Relaxed structures from a DFT study of the reaction O-H* + GeI4 → O-GeI3* + HI (first ligand exchange) on hydroxylated monoclinic HfO2(-111), with 2.3 terminal OH and 2.3 bridging OH per nm²

They can include metastable forms, forms that only their symmetry keeps from distorting, and reference structures, such as a clean host or a free molecule. Many lattices were held, and may come from another functional. Learned potentials proposed many of the starting structures, and made any amorphous part.

A slab (1 Ge, 12 H, 36 Hf, 4 I and 78 O atoms), relaxed in r2SCAN+rVV10 with the first 45 atoms held:
131
Lattice="11.8704 0 0 -4.9449 11.0328 0 0 0 27.5" pbc="T T F"
H 5.751 0.775 6.004
H 0.148 4.439 6
H 6.411 8.122 6.001
O 6.536 0.742 6.556
O 0.933 4.409 6.553
O 7.196 8.091 6.554
H 7.313 2.317 6.789
H 1.708 5.995 6.787
H -3.897 9.674 6.787
O 7.827 3.063 7.194
O 2.221 6.74 7.193
O -3.384 10.418 7.194
O 10.59 0.437 7.717
O 4.985 4.115 7.717
O -0.62 7.793 7.717
O 4.18 0.523 7.891
O -1.425 4.201 7.891
O 4.84 7.878 7.891
O 1.743 1.992 8.309
Hf 9.5 2.307 8.263
O 8.008 5.67 8.308
Hf 3.895 5.984 8.263
O 2.403 9.348 8.307
Hf -1.71 9.662 8.263
Hf 6.26 0.164 8.485
O 8.253 0.694 8.528
Hf 3.756 2.563 8.468
Hf 0.655 3.841 8.484
O 2.648 4.372 8.528
Hf -1.849 6.241 8.467
Hf 6.92 7.519 8.484
O -2.957 8.05 8.527
Hf 4.416 9.918 8.467
Hf 0.508 0.409 8.787
Hf 6.774 4.087 8.787
Hf 1.168 7.764 8.787
O 5.817 2.116 9.188
O 0.213 5.793 9.187
O 6.478 9.47 9.187
O -0.556 2.245 9.378
O 5.71 5.923 9.378
O 0.104 9.6 9.378
O 8.502 3.201 9.728
O 2.897 6.879 9.728
O -2.708 10.556 9.728
O 3.701 2.774 10.428
O -1.908 6.455 10.442
O 4.37 10.125 10.442
O 6.616 0.144 10.783
O 0.998 3.838 10.779
O 7.285 7.524 10.806
O 0.208 0.287 10.947
O 6.472 3.978 10.938
O 0.861 7.656 10.94
Hf 5.494 1.981 11.288
Hf -0.13 5.668 11.318
Hf 6.148 9.335 11.299
Hf -0.27 2.284 11.537
Hf 6 5.967 11.537
Hf 0.388 9.635 11.544
O 4.219 0.418 11.583
O -1.388 4.085 11.607
O 4.88 7.773 11.593
O 9.628 1.666 11.679
O 4.026 5.369 11.68
O -1.598 9.045 11.696
Hf -2.691 10.871 11.739
Hf 8.51 3.481 11.751
Hf 2.902 7.174 11.752
Hf 8.364 0.106 11.998
Hf 2.749 3.806 11.968
Hf -2.819 7.446 12.025
O 1.763 1.819 12.324
O 8.03 5.467 12.35
O 2.422 9.154 12.35
O 7.231 1.933 12.495
O 1.629 5.631 12.498
O -3.971 9.305 12.567
O 4.541 3.009 12.826
O -1.079 6.656 12.887
O 5.217 10.319 12.887
O -0.281 2.54 13.567
O 6.003 6.282 13.564
O 0.379 9.932 13.566
O 8.787 3.489 13.888
O 3.201 7.204 13.904
O -2.413 10.949 13.88
O 2.421 3.674 14.061
O -3.202 7.322 14.149
O 3.088 11.015 14.093
Hf 1.466 1.722 14.491
Hf 7.73 5.336 14.481
Hf 2.109 9.042 14.494
O 5.586 1.41 14.723
Hf -3.606 9.332 14.678
Hf 7.58 1.927 14.784
Hf 4.486 3.231 14.787
O -0.018 5.072 14.769
Hf 1.969 5.616 14.79
O 0.894 7.459 14.942
O 6.299 8.767 14.934
Hf 5.147 10.573 14.867
O 0.271 0.1 15.012
Hf -1.272 3.467 15.037
O 6.493 3.772 14.962
Hf -1.13 6.876 14.951
Hf 4.991 7.149 15.033
Hf -0.61 10.858 15.034
O -1.622 8.996 15.3
O 9.651 1.574 15.397
O 4.067 5.266 15.377
O 3.262 1.698 15.548
O 9.482 5.248 15.517
O 3.902 8.999 15.542
O 0.411 2.711 16.089
O 6.644 6.306 16.113
O 1.06 10.081 16.079
H 0.931 3.465 16.494
H 1.573 10.814 16.508
H 7.176 6.938 16.618
O 7.275 1.383 16.729
O 1.752 4.943 16.692
O -3.692 8.77 16.975
H 2.535 4.923 17.248
H -2.815 8.289 17.185
H 8.04 1.437 17.309
I -1.017 7.045 17.947
I 5.537 10.712 18.16
Ge -4.056 9.698 18.481
I 2.694 0.376 18.668
I 7.679 8.14 20.414

A slab (1 Ge, 12 H, 36 Hf, 4 I and 78 O atoms), relaxed in r2SCAN+rVV10 with the first 45 atoms held:
131
Lattice="11.8704 0 0 -4.9449 11.0328 0 0 0 27.5" pbc="T T F"
H 5.751 0.775 6.004
H 0.148 4.439 6
H 6.411 8.122 6.001
O 6.536 0.742 6.556
O 0.933 4.409 6.553
O 7.196 8.091 6.554
H 7.313 2.317 6.789
H 1.708 5.995 6.787
H -3.897 9.674 6.787
O 7.827 3.063 7.194
O 2.221 6.74 7.193
O -3.384 10.418 7.194
O 10.59 0.437 7.717
O 4.985 4.115 7.717
O -0.62 7.793 7.717
O 4.18 0.523 7.891
O -1.425 4.201 7.891
O 4.84 7.878 7.891
O 1.743 1.992 8.309
Hf 9.5 2.307 8.263
O 8.008 5.67 8.308
Hf 3.895 5.984 8.263
O 2.403 9.348 8.307
Hf -1.71 9.662 8.263
Hf 6.26 0.164 8.485
O 8.253 0.694 8.528
Hf 3.756 2.563 8.468
Hf 0.655 3.841 8.484
O 2.648 4.372 8.528
Hf -1.849 6.241 8.467
Hf 6.92 7.519 8.484
O -2.957 8.05 8.527
Hf 4.416 9.918 8.467
Hf 0.508 0.409 8.787
Hf 6.774 4.087 8.787
Hf 1.168 7.764 8.787
O 5.817 2.116 9.188
O 0.213 5.793 9.187
O 6.478 9.47 9.187
O -0.556 2.245 9.378
O 5.71 5.923 9.378
O 0.104 9.6 9.378
O 8.502 3.201 9.728
O 2.897 6.879 9.728
O -2.708 10.556 9.728
O 3.701 2.774 10.428
O -1.907 6.456 10.442
O 4.37 10.125 10.442
O 6.617 0.144 10.784
O 0.998 3.838 10.779
O 7.285 7.525 10.806
O 0.209 0.288 10.947
O 6.472 3.978 10.938
O 0.862 7.657 10.94
Hf 5.495 1.981 11.288
Hf -0.129 5.668 11.318
Hf 6.148 9.336 11.299
Hf -0.269 2.284 11.537
Hf 6.001 5.968 11.536
Hf 0.388 9.636 11.545
O 4.22 0.418 11.582
O -1.388 4.085 11.607
O 4.88 7.774 11.592
O 9.628 1.666 11.678
O 4.026 5.371 11.68
O -1.597 9.045 11.696
Hf -2.69 10.871 11.739
Hf 8.511 3.481 11.751
Hf 2.902 7.176 11.752
Hf 8.364 0.106 11.998
Hf 2.75 3.808 11.966
Hf -2.818 7.447 12.024
O 1.763 1.82 12.324
O 8.031 5.467 12.349
O 2.423 9.155 12.351
O 7.232 1.933 12.495
O 1.63 5.632 12.498
O -3.97 9.306 12.566
O 4.542 3.011 12.824
O -1.077 6.657 12.887
O 5.217 10.32 12.887
O -0.282 2.541 13.567
O 6.004 6.284 13.563
O 0.38 9.931 13.567
O 8.788 3.488 13.888
O 3.202 7.207 13.905
O -2.411 10.948 13.879
O 2.422 3.676 14.058
O -3.202 7.322 14.147
O 3.089 11.015 14.094
Hf 1.467 1.723 14.489
Hf 7.73 5.336 14.479
Hf 2.11 9.043 14.496
O 5.586 1.409 14.719
Hf -3.605 9.331 14.676
Hf 7.58 1.927 14.786
Hf 4.487 3.231 14.785
O -0.016 5.072 14.77
Hf 1.97 5.616 14.79
Hf -1.128 6.876 14.949
O 0.895 7.459 14.941
O 6.301 8.768 14.934
Hf 5.148 10.573 14.868
O 0.272 0.101 15.006
Hf -1.271 3.468 15.038
O 6.494 3.772 14.961
Hf 4.992 7.149 15.032
Hf -0.61 10.858 15.036
O -1.62 8.994 15.296
O 9.649 1.575 15.402
O 4.069 5.266 15.376
O 3.263 1.701 15.544
O 9.483 5.249 15.514
O 3.905 9.002 15.546
O 0.414 2.712 16.088
O 6.644 6.304 16.111
O 1.06 10.08 16.079
H 0.934 3.466 16.492
H 1.572 10.814 16.509
H 7.174 6.937 16.618
O 7.261 1.379 16.729
O 1.758 4.94 16.691
O -3.687 8.754 16.974
H 2.547 4.915 17.239
H -2.814 8.263 17.174
H 8.019 1.43 17.318
I -1.013 7.024 17.946
I 5.626 10.786 18.162
Ge -4.002 9.693 18.483
I 2.82 0.301 18.639
I 7.7 8.15 20.424

A slab (1 Ge, 12 H, 36 Hf, 4 I and 78 O atoms), relaxed in r2SCAN+rVV10 with the first 45 atoms held:
131
Lattice="11.8704 0 0 -4.9449 11.0328 0 0 0 27.5" pbc="T T F"
H 5.751 0.775 6.004
H 0.148 4.439 6
H 6.411 8.122 6.001
O 6.536 0.742 6.556
O 0.933 4.409 6.553
O 7.196 8.091 6.554
H 7.313 2.317 6.789
H 1.708 5.995 6.787
H -3.897 9.674 6.787
O 7.827 3.063 7.194
O 2.221 6.74 7.193
O -3.384 10.418 7.194
O 10.59 0.437 7.717
O 4.985 4.115 7.717
O -0.62 7.793 7.717
O 4.18 0.523 7.891
O -1.425 4.201 7.891
O 4.84 7.878 7.891
O 1.743 1.992 8.309
Hf 9.5 2.307 8.263
O 8.008 5.67 8.308
Hf 3.895 5.984 8.263
O 2.403 9.348 8.307
Hf -1.71 9.662 8.263
Hf 6.26 0.164 8.485
O 8.253 0.694 8.528
Hf 3.756 2.563 8.468
Hf 0.655 3.841 8.484
O 2.648 4.372 8.528
Hf -1.849 6.241 8.467
Hf 6.92 7.519 8.484
O -2.957 8.05 8.527
Hf 4.416 9.918 8.467
Hf 0.508 0.409 8.787
Hf 6.774 4.087 8.787
Hf 1.168 7.764 8.787
O 5.817 2.116 9.188
O 0.213 5.793 9.187
O 6.478 9.47 9.187
O -0.556 2.245 9.378
O 5.71 5.923 9.378
O 0.104 9.6 9.378
O 8.502 3.201 9.728
O 2.897 6.879 9.728
O -2.708 10.556 9.728
O 3.704 2.767 10.432
O -1.907 6.446 10.431
O 4.362 10.128 10.44
O 6.616 0.148 10.797
O 1.007 3.828 10.775
O 7.271 7.518 10.792
O 0.207 0.295 10.942
O 6.472 3.975 10.938
O 0.862 7.658 10.94
Hf 5.5 1.978 11.293
Hf -0.111 5.653 11.286
Hf 6.136 9.343 11.301
Hf -0.269 2.28 11.538
Hf 5.995 5.961 11.544
O 4.224 0.415 11.598
O -1.385 4.089 11.592
O 4.881 7.767 11.603
Hf 0.387 9.639 11.57
O 9.629 1.675 11.691
O 4.025 5.365 11.681
O -1.596 9.039 11.685
Hf -2.686 10.863 11.745
Hf 8.512 3.489 11.75
Hf 2.901 7.175 11.752
Hf 8.367 0.107 12.009
Hf 2.757 3.802 11.971
Hf -2.849 7.463 11.976
O 1.773 1.803 12.338
O 8.028 5.472 12.341
O 2.418 9.153 12.355
O 7.239 1.945 12.514
O 1.627 5.63 12.488
O -3.975 9.314 12.527
O 4.551 3.005 12.832
O -1.068 6.67 12.832
O 5.197 10.313 12.879
O -0.267 2.58 13.557
O 6.005 6.258 13.583
O 0.355 9.901 13.605
O 8.805 3.539 13.909
O 3.199 7.188 13.905
O -2.376 10.893 13.92
O 2.429 3.682 14.057
O -3.197 7.334 14.078
O 3.086 11.011 14.102
Hf 1.472 1.71 14.482
Hf 7.744 5.354 14.491
Hf 2.11 9.035 14.498
O -0.01 5.069 14.735
Hf -3.629 9.325 14.684
O 5.587 1.393 14.771
Hf 7.589 1.929 14.799
Hf 4.493 3.229 14.793
Hf 1.985 5.608 14.797
Hf -1.111 6.872 14.795
O 0.24 0.117 14.873
O 6.297 8.761 14.879
Hf 5.143 10.573 14.88
Hf -1.259 3.473 15.031
O 6.509 3.767 14.961
Hf 4.993 7.15 15.047
O 0.895 7.441 14.989
Hf -0.605 10.854 15.13
O 9.659 1.59 15.37
O 4.057 5.259 15.401
O -1.572 8.871 15.365
O 3.255 1.714 15.522
O 3.907 8.974 15.534
O -2.35 5.339 15.571
O 0.419 2.706 16.08
O 6.658 6.31 16.093
O 1.128 10.058 16.083
H 0.935 3.45 16.496
H 1.638 10.795 16.513
O 7.317 1.35 16.733
O 1.698 5.003 16.714
H -2.603 8.945 16.808
H 7.106 6.649 16.882
O -3.55 9.222 16.857
H 8.088 1.353 17.31
H 2.472 4.98 17.285
I 5.686 10.568 18.047
I -1.379 10.92 18.346
Ge -3.773 9.759 18.698
I 8.187 7.269 19.355
I -3.974 10.77 21.123

A slab (1 Ge, 12 H, 36 Hf, 4 I and 78 O atoms), relaxed in r2SCAN+rVV10 with the first 45 atoms held:
131
Lattice="11.8704 0 0 -4.9449 11.0328 0 0 0 27.5" pbc="T T F"
H 5.751 0.775 6.004
H 0.148 4.439 6
H 6.411 8.122 6.001
O 6.536 0.742 6.556
O 0.933 4.409 6.553
O 7.196 8.091 6.554
H 7.313 2.317 6.789
H 1.708 5.995 6.787
H -3.897 9.674 6.787
O 7.827 3.063 7.194
O 2.221 6.74 7.193
O -3.384 10.418 7.194
O 10.59 0.437 7.717
O 4.985 4.115 7.717
O -0.62 7.793 7.717
O 4.18 0.523 7.891
O -1.425 4.201 7.891
O 4.84 7.878 7.891
O 1.743 1.992 8.309
Hf 9.5 2.307 8.263
O 8.008 5.67 8.308
Hf 3.895 5.984 8.263
O 2.403 9.348 8.307
Hf -1.71 9.662 8.263
Hf 6.26 0.164 8.485
O 8.253 0.694 8.528
Hf 3.756 2.563 8.468
Hf 0.655 3.841 8.484
O 2.648 4.372 8.528
Hf -1.849 6.241 8.467
Hf 6.92 7.519 8.484
O -2.957 8.05 8.527
Hf 4.416 9.918 8.467
Hf 0.508 0.409 8.787
Hf 6.774 4.087 8.787
Hf 1.168 7.764 8.787
O 5.817 2.116 9.188
O 0.213 5.793 9.187
O 6.478 9.47 9.187
O -0.556 2.245 9.378
O 5.71 5.923 9.378
O 0.104 9.6 9.378
O 8.502 3.201 9.728
O 2.897 6.879 9.728
O -2.708 10.556 9.728
O 3.7 2.765 10.435
O -1.907 6.443 10.433
O 4.361 10.124 10.438
O 6.614 0.15 10.786
O 1.005 3.826 10.781
O 7.27 7.51 10.785
O 0.207 0.297 10.939
O 6.471 3.975 10.937
O 0.865 7.655 10.936
Hf 5.493 1.978 11.293
Hf -0.115 5.656 11.292
Hf 6.147 9.338 11.3
Hf -0.27 2.278 11.542
Hf 5.996 5.957 11.541
Hf 0.391 9.635 11.542
O 4.224 0.414 11.612
O -1.382 4.09 11.617
O 4.884 7.769 11.617
O 9.624 1.683 11.679
O 4.019 5.361 11.674
O -1.588 9.041 11.677
Hf 8.509 3.495 11.752
Hf 2.905 7.173 11.751
Hf -2.699 10.852 11.752
Hf 8.364 0.115 11.995
Hf 2.754 3.796 11.98
Hf -2.852 7.473 11.982
O 8.03 5.476 12.348
O 1.768 1.798 12.351
O 2.424 9.152 12.353
O 7.237 1.948 12.507
O 1.63 5.626 12.497
O -3.974 9.307 12.512
O 4.55 3.011 12.837
O -1.058 6.689 12.836
O 5.208 10.358 12.86
O -0.278 2.534 13.571
O 5.985 6.215 13.573
O 0.376 9.898 13.574
O 8.793 3.534 13.915
O 3.189 7.197 13.912
O -2.409 10.893 13.924
O 2.424 3.66 14.075
O -3.185 7.332 14.075
O 3.082 11.01 14.091
Hf 1.462 1.69 14.503
Hf 7.73 5.365 14.507
Hf 2.116 9.036 14.501
O 5.589 1.396 14.74
O -0.016 5.072 14.719
Hf 7.587 1.93 14.796
Hf 4.495 3.221 14.8
Hf 1.979 5.606 14.79
Hf -1.117 6.889 14.8
O 6.251 8.752 14.767
Hf -3.623 9.285 14.789
Hf 5.149 10.57 14.84
O 0.243 0.095 14.998
Hf -1.266 3.475 15.026
O 6.505 3.774 15
Hf 5 7.143 15.035
O 0.895 7.447 14.997
Hf -0.604 10.826 15.041
O 9.656 1.583 15.384
O 4.05 5.249 15.399
O -1.548 8.92 15.379
O 3.266 1.687 15.567
O -2.343 5.342 15.567
O 3.898 8.999 15.556
O 0.409 2.727 16.085
O 6.675 6.384 16.092
O 1.074 10.07 16.094
H 0.925 3.482 16.487
H 7.204 7.134 16.49
H 1.591 10.825 16.491
O 7.305 1.327 16.724
O 1.685 5.006 16.716
O -3.856 8.617 16.711
H -3.017 8.523 17.175
H 8.091 1.297 17.278
H 2.466 4.974 17.276
I 5.23 10.091 18.23
I 2.206 0.562 18.312
Ge -4.5 10.328 19.581
I 8.167 8.039 20.24
I -0.121 0.596 21.658

A slab (1 Ge, 12 H, 36 Hf, 4 I and 78 O atoms), relaxed in r2SCAN+rVV10 with the first 45 atoms held:
131
Lattice="11.8704 0 0 -4.9449 11.0328 0 0 0 27.5" pbc="T T F"
H 5.751 0.775 6.004
H 0.148 4.439 6
H 6.411 8.122 6.001
O 6.536 0.742 6.556
O 0.933 4.409 6.553
O 7.196 8.091 6.554
H 7.313 2.317 6.789
H 1.708 5.995 6.787
H -3.897 9.674 6.787
O 7.827 3.063 7.194
O 2.221 6.74 7.193
O -3.384 10.418 7.194
O 10.59 0.437 7.717
O 4.985 4.115 7.717
O -0.62 7.793 7.717
O 4.18 0.523 7.891
O -1.425 4.201 7.891
O 4.84 7.878 7.891
O 1.743 1.992 8.309
Hf 9.5 2.307 8.263
O 8.008 5.67 8.308
Hf 3.895 5.984 8.263
O 2.403 9.348 8.307
Hf -1.71 9.662 8.263
Hf 6.26 0.164 8.485
O 8.253 0.694 8.528
Hf 3.756 2.563 8.468
Hf 0.655 3.841 8.484
O 2.648 4.372 8.528
Hf -1.849 6.241 8.467
Hf 6.92 7.519 8.484
O -2.957 8.05 8.527
Hf 4.416 9.918 8.467
Hf 0.508 0.409 8.787
Hf 6.774 4.087 8.787
Hf 1.168 7.764 8.787
O 5.817 2.115 9.188
O 0.213 5.793 9.187
O 6.478 9.47 9.187
O -0.555 2.245 9.378
O 5.71 5.923 9.378
O 0.105 9.6 9.378
O 8.502 3.201 9.728
O 2.897 6.879 9.728
O -2.708 10.556 9.728
O 3.699 2.769 10.438
O -1.904 6.443 10.434
O 4.359 10.121 10.434
O 6.609 0.152 10.782
O 1.009 3.829 10.789
O 7.27 7.507 10.782
O 0.206 0.297 10.936
O 6.47 3.977 10.94
O 0.867 7.652 10.937
Hf 5.487 1.983 11.299
Hf -0.111 5.656 11.294
Hf 6.15 9.334 11.292
Hf -0.268 2.278 11.541
Hf 0.391 9.634 11.539
O 4.223 0.413 11.617
O -1.379 4.091 11.619
Hf 5.995 5.958 11.553
O 4.884 7.77 11.613
O 9.623 1.684 11.671
Hf 8.51 3.495 11.749
O 4.019 5.361 11.685
O -1.588 9.039 11.674
Hf 2.909 7.175 11.752
Hf -2.701 10.849 11.752
Hf 8.357 0.12 11.981
Hf 2.76 3.79 11.995
Hf -2.852 7.474 11.98
O 8.035 5.476 12.343
O 2.424 9.155 12.348
O 1.766 1.793 12.352
O 7.234 1.951 12.503
O 1.637 5.63 12.509
O -3.978 9.303 12.507
O -1.055 6.692 12.835
O 5.208 10.365 12.84
O 4.545 2.999 12.856
O -0.285 2.519 13.572
O 5.987 6.225 13.582
O 0.378 9.892 13.572
O 8.801 3.525 13.912
O 3.199 7.227 13.928
O -2.418 10.875 13.915
O 2.415 3.643 14.092
O -3.176 7.336 14.076
O 3.079 11.021 14.072
Hf 1.46 1.678 14.506
Hf 7.734 5.36 14.49
Hf 2.122 9.047 14.502
O -0.016 5.07 14.71
O 5.589 1.393 14.761
Hf 7.582 1.932 14.793
Hf 4.485 3.213 14.836
Hf 1.983 5.611 14.781
Hf -1.114 6.888 14.8
O 6.243 8.752 14.757
Hf -3.628 9.279 14.796
Hf 5.148 10.579 14.803
O 0.238 0.091 15.013
Hf -1.262 3.472 15.025
O 6.507 3.772 14.989
O 0.897 7.452 14.993
Hf -0.608 10.818 15.031
Hf 4.996 7.154 15.069
O 4.048 5.245 15.348
O 9.657 1.575 15.4
O -1.556 8.925 15.405
O 3.247 1.633 15.578
O -2.337 5.338 15.565
O 3.907 9.057 15.571
O 0.412 2.722 16.091
O 6.722 6.374 16.065
O 1.069 10.07 16.099
H 0.926 3.487 16.474
H 7.229 7.134 16.469
H 1.592 10.824 16.488
O 7.32 1.322 16.724
O 1.666 5.027 16.707
O 7.966 8.661 16.725
H 8.13 1.279 17.242
H 2.443 4.965 17.27
H -3.101 8.61 17.252
I 4.536 3.163 18.18
I 4.394 7.342 18.281
I 7.99 5.26 19.057
Ge 5.498 5.252 19.245
I 4.848 5.196 21.672

A slab (1 Ge, 12 H, 36 Hf, 4 I and 78 O atoms), relaxed in r2SCAN+rVV10 with the first 45 atoms held:
131
Lattice="11.8704 0 0 -4.9449 11.0328 0 0 0 27.5" pbc="T T F"
H 5.751 0.775 6.004
H 0.148 4.439 6
H 6.411 8.122 6.001
O 6.536 0.742 6.556
O 0.933 4.409 6.553
O 7.196 8.091 6.554
H 7.313 2.317 6.789
H 1.708 5.995 6.787
H -3.897 9.674 6.787
O 7.827 3.063 7.194
O 2.221 6.74 7.193
O -3.384 10.418 7.194
O 10.59 0.437 7.717
O 4.985 4.115 7.717
O -0.62 7.793 7.717
O 4.18 0.523 7.891
O -1.425 4.201 7.891
O 4.84 7.878 7.891
O 1.743 1.992 8.309
Hf 9.5 2.307 8.263
O 8.008 5.67 8.308
Hf 3.895 5.984 8.263
O 2.403 9.348 8.307
Hf -1.71 9.662 8.263
Hf 6.26 0.164 8.485
O 8.253 0.694 8.528
Hf 3.756 2.563 8.468
Hf 0.655 3.841 8.484
O 2.648 4.372 8.528
Hf -1.849 6.241 8.467
Hf 6.92 7.519 8.484
O -2.957 8.05 8.527
Hf 4.416 9.918 8.467
Hf 0.508 0.409 8.787
Hf 6.774 4.087 8.787
Hf 1.168 7.764 8.787
O 5.817 2.115 9.188
O 0.213 5.793 9.187
O 6.478 9.47 9.187
O -0.555 2.245 9.378
O 5.71 5.923 9.378
O 0.105 9.6 9.378
O 8.502 3.201 9.728
O 2.897 6.879 9.728
O -2.708 10.556 9.728
O 3.71 2.788 10.428
O -1.909 6.453 10.434
O 4.372 10.132 10.442
O 6.62 0.145 10.795
O 1.007 3.843 10.773
O 7.282 7.527 10.803
O 0.2 0.289 10.946
O 6.47 3.979 10.94
O 0.863 7.661 10.944
Hf 5.495 1.979 11.291
Hf -0.111 5.657 11.279
Hf 6.156 9.337 11.295
Hf -0.27 2.287 11.531
O 4.219 0.415 11.551
O -1.389 4.085 11.584
Hf 5.996 5.969 11.554
O 4.881 7.77 11.57
Hf 0.375 9.645 11.587
O 9.631 1.66 11.705
O 4.035 5.374 11.713
O -1.602 9.039 11.69
Hf -2.691 10.871 11.735
Hf 8.511 3.479 11.752
Hf 2.905 7.189 11.758
Hf 8.352 0.102 11.998
Hf 2.762 3.808 11.968
Hf -2.85 7.469 12.006
O 1.765 1.826 12.304
O 8.026 5.46 12.343
O 2.409 9.159 12.364
O 7.229 1.941 12.511
O 1.635 5.644 12.497
O -3.973 9.321 12.576
O 4.54 2.978 12.838
O -1.077 6.646 12.825
O 5.192 10.256 12.889
O -0.267 2.578 13.552
O 6.031 6.35 13.591
O 0.363 9.946 13.616
O -2.341 10.959 13.833
O 8.818 3.507 13.912
O 3.222 7.24 13.925
O 2.435 3.684 14.051
O -3.218 7.317 14.107
O 3.085 11.028 14.09
Hf 1.493 1.73 14.453
Hf 7.761 5.348 14.474
Hf 2.081 9.067 14.507
O 0.015 5.039 14.739
Hf -3.52 9.387 14.737
O 0.239 0.147 14.815
O 5.562 1.39 14.849
Hf 7.557 1.914 14.804
Hf 4.497 3.232 14.806
Hf 2.007 5.622 14.78
Hf -1.102 6.833 14.781
Hf 5.175 10.594 14.835
O 6.509 3.772 14.915
Hf -1.251 3.454 15.035
O 0.914 7.433 14.994
Hf 5.013 7.18 15.092
O -1.505 8.795 15.166
O 6.406 8.808 15.198
Hf -0.719 10.827 15.188
O 9.675 1.555 15.419
O 4.079 5.285 15.352
O 3.925 9.049 15.537
O 3.239 1.753 15.572
O -2.343 5.303 15.58
O 0.43 2.684 16.089
O 6.68 6.228 16.112
O 1.048 10.051 16.142
O -2.601 10.415 16.44
H 0.954 3.447 16.467
H 1.57 10.8 16.528
O 1.728 4.971 16.697
H 7.197 6.767 16.722
H 1.905 0.142 16.842
O 7.345 1.347 16.754
H 8.177 1.304 17.236
H 2.529 4.888 17.224
I 4.818 3.272 18.245
I 4.248 7.452 18.241
Ge 5.382 5.459 19.357
I 7.872 5.819 19.401
I 4.529 5.367 21.717

A slab (1 Ge, 12 H, 36 Hf, 4 I and 78 O atoms), relaxed in r2SCAN+rVV10 with the first 45 atoms held:
131
Lattice="11.8704 0 0 -4.9449 11.0328 0 0 0 27.5" pbc="T T F"
H 5.751 0.775 6.004
H 0.148 4.439 6
H 6.411 8.122 6.001
O 6.536 0.742 6.556
O 0.933 4.409 6.553
O 7.196 8.091 6.554
H 7.313 2.317 6.789
H 1.708 5.995 6.787
H -3.897 9.674 6.787
O 7.827 3.063 7.194
O 2.221 6.74 7.193
O -3.384 10.418 7.194
O 10.59 0.437 7.717
O 4.985 4.115 7.717
O -0.62 7.793 7.717
O 4.18 0.523 7.891
O -1.425 4.201 7.891
O 4.84 7.878 7.891
O 1.743 1.992 8.309
Hf 9.5 2.307 8.263
O 8.008 5.67 8.308
Hf 3.895 5.984 8.263
O 2.403 9.348 8.307
Hf -1.71 9.662 8.263
Hf 6.26 0.164 8.485
O 8.253 0.694 8.528
Hf 3.756 2.563 8.468
Hf 0.655 3.841 8.484
O 2.648 4.372 8.528
Hf -1.849 6.241 8.467
Hf 6.92 7.519 8.484
O -2.957 8.05 8.527
Hf 4.416 9.918 8.467
Hf 0.508 0.409 8.787
Hf 6.774 4.087 8.787
Hf 1.168 7.764 8.787
O 5.817 2.115 9.188
O 0.213 5.793 9.187
O 6.478 9.47 9.187
O -0.555 2.245 9.378
O 5.71 5.923 9.378
O 0.105 9.6 9.378
O 8.502 3.201 9.728
O 2.897 6.879 9.728
O -2.708 10.556 9.728
O 3.7 2.772 10.437
O -1.903 6.448 10.436
O 4.36 10.119 10.433
O 6.609 0.152 10.781
O 1.009 3.831 10.789
O 7.273 7.507 10.784
O 0.206 0.297 10.937
O 6.47 3.977 10.94
O 0.866 7.652 10.938
Hf 5.486 1.982 11.298
Hf -0.114 5.658 11.295
Hf 6.154 9.332 11.291
Hf -0.267 2.279 11.541
Hf 0.39 9.635 11.539
O 4.22 0.413 11.611
O -1.379 4.09 11.616
Hf 5.995 5.958 11.553
O 4.886 7.769 11.611
O 9.624 1.681 11.671
Hf 8.511 3.492 11.747
O 4.021 5.361 11.686
O -1.588 9.04 11.681
Hf 2.91 7.175 11.751
Hf -2.702 10.85 11.754
Hf 8.356 0.118 11.976
Hf 2.76 3.79 11.994
Hf -2.853 7.476 11.989
O 8.037 5.474 12.342
O 2.426 9.153 12.346
O 1.767 1.796 12.351
O 7.234 1.95 12.501
O 1.638 5.631 12.51
O -3.98 9.304 12.512
O -1.063 6.685 12.84
O 5.208 10.358 12.837
O 4.545 2.999 12.855
O -0.283 2.521 13.572
O 5.993 6.227 13.584
O 0.392 9.914 13.567
O 8.805 3.52 13.908
O 3.207 7.228 13.927
O -2.42 10.888 13.92
O 2.419 3.645 14.092
O -3.19 7.33 14.092
O 3.083 11.022 14.068
Hf 1.463 1.682 14.507
Hf 7.744 5.351 14.481
Hf 2.121 9.049 14.5
O -0.009 5.066 14.716
O 5.59 1.394 14.761
Hf 7.584 1.93 14.791
Hf 4.489 3.212 14.834
Hf 1.986 5.611 14.782
Hf -1.114 6.886 14.806
O 6.245 8.755 14.79
Hf -3.608 9.286 14.814
Hf 5.147 10.582 14.794
O 0.235 0.094 15.008
Hf -1.259 3.472 15.028
O 6.51 3.772 14.986
O 0.903 7.451 14.985
Hf -0.607 10.818 15.035
Hf 4.995 7.156 15.064
O -1.534 8.909 15.338
O 9.657 1.573 15.402
O 4.055 5.248 15.353
O 3.251 1.638 15.581
O -2.337 5.326 15.564
O 3.905 9.06 15.571
O 0.412 2.72 16.096
O 6.737 6.366 16.072
O 1.071 10.068 16.098
H 0.927 3.486 16.478
H 7.28 7.073 16.485
H 1.594 10.821 16.49
O 7.321 1.319 16.723
O 1.674 5.023 16.708
O -3.772 8.85 16.784
H 8.131 1.279 17.24
H 2.454 4.955 17.268
H 7.313 9.111 17.274
I 4.542 3.158 18.192
I 4.406 7.339 18.284
I 7.998 5.285 19.069
Ge 5.511 5.239 19.259
I 4.845 5.204 21.68
